[r²SCAN] Mg₂ZnGa₂ (space group I4/mmm): net spin moment = 0.00 Bohr magnetons per atom